Q: What does DFT-PBEsol give for Mg+Zr co-substituted Al0.75Sc0.25N in the zinc blende structure (cation site fractions: Mg 4.17%, Zr 4.17%) (fully relaxed, single Al32Sc12Zr2Mg2N48 SQS) (remark: not checked against measurements)?
A: The unit-cell dimension a is 4.532 angstrom.

Task: estimate the DFT-PBEsol result for In+Gd co-substituted AlN in the zinc blende structure (cation site fractions: In 8.33%, Gd 8.33%) (fully relaxed, single Al40In4Gd4N48 SQS) (remark: not checked against measurements).
Answer: unit-cell dimension a 4.499 angstrom

Q: What does DFT-PBEsol give for Be+Zr co-substituted GaN in the zinc blende structure (cation site fractions: Be 4.17%, Zr 4.17%) (fully relaxed, single Ga44Be2Zr2N48 SQS) (remark: not checked against measurements)?
A: The unit-cell dimension a is 4.498 angstrom.

Task: estimate the DFT (LDA) result for perovskite BaTiO3 with 6 Ca for Ba and 6 Hf for Ti in 8 formula units (one quasi-random cell, stress-free, space group Cc, pseudocubic axes a ≤ b ≤ c) (remark: not checked against measurements).
Answer: length of lattice vector a 3.948 angstrom, cell parameter along the b axis 3.948 angstrom, length of lattice vector c 3.971 angstrom and V/f.u. 61.90 Å³

Task: estimate the r2SCAN+rVV10 result for La/K co-doped perovskite BaZrO3 (1 La_Ba + 1 K_Ba per 8 f.u.) (lowest-energy configuration found, zero stress, space group P-4m2, pseudocubic axes with a ≤ b ≤ c) (remark: not checked against measurements).
Answer: length of lattice vector a 4.161 angstrom, cell parameter along the b axis 4.161 angstrom, length of lattice vector c 4.193 angstrom, V/f.u. 72.59 Å³ and average bond angle at anions shared by neighboring octahedra 168.5 degrees

Task: estimate the DFT (LDA) result for layered hexagonal (held flat) Zn0.67Mg0.33O with Ga on 4.17% of the cation sites and compensating vacancies on 2.08% of the cation sites (stress-free, one quasi-random Zn29Mg16Ga2O48 cell) (remark: not checked against measurements).
Answer: unit-cell dimension a 3.404 angstrom and unit-cell dimension along the c axis 4.287 angstrom

Q: What does DFT-PBEsol give for perovskite SrTiO3 with 4 Sr replaced by Ba and 4 Ti by Hf in a supercell of 8 formula units (Cc (No. 9), one stress-free SQS cell, pseudocubic setting with a ≤ b ≤ c) (remark: not checked against measurements)?
A: The length of lattice vector a is 4.025 angstrom, the cell parameter along the b axis is 4.043 angstrom, the length of lattice vector c is 4.043 angstrom, the V/f.u. is 65.81 Å³, the average bond angle at anions shared by neighboring octahedra is 168.6 degrees and the largest deviation of α, β or γ from 90° is 0.1 degrees.

Q: What does DFT-PBEsol give for rock salt GaN with Mg on 18.8% of the cation sites and compensating vacancies on 6.25% of the N sites (stress-free, one quasi-random Ga39Mg9N45 cell) (remark: not checked against measurements)?
A: The unit-cell dimension a is 4.270 angstrom.

Task: estimate the r2SCAN+rVV10 result for rock salt AlN with Mg on 6.25% of the cation sites and W on 2.08% of the cation sites (stress-free, one quasi-random Al44Mg3WN48 cell) (remark: not checked against measurements).
Answer: unit-cell dimension a 4.060 angstrom

Task: estimate the DFT-r2SCAN result for Ca-Ti co-doped h-BN-like GaN (8.33% Ca, 8.33% Ti of cation sites), constrained to be planar (pinned to the wurtzite polymorph's (0001) surface mesh, biaxial in-plane strain of +2%, cation disorder from a single Ga40Ca4Ti4N48 SQS) (remark: not checked against measurements).
Answer: unit-cell dimension a 3.311 angstrom and unit-cell dimension along the c axis 4.810 angstrom

Task: estimate the r2SCAN+rVV10 result for polar orthorhombic (Pca21) Hf0.25Zr0.75O2 with Sc on 12.5% of the cation sites and compensating vacancies on 3.12% of the O sites (stress-free, one quasi-random Zr21Hf7Sc4O62 cell) (remark: not checked against measurements).
Answer: unit-cell dimension a 5.226 angstrom, unit-cell edge b 5.053 angstrom and unit-cell dimension along the c axis 5.092 angstrom

Q: What does DFT (LDA) give for rock salt AlN with Sr on 8.33% of the cation sites and Ge on 8.33% of the cation sites (stress-free, one quasi-random Al40Sr4Ge4N48 cell) (remark: not checked against measurements)?
A: The unit-cell dimension a is 4.148 angstrom.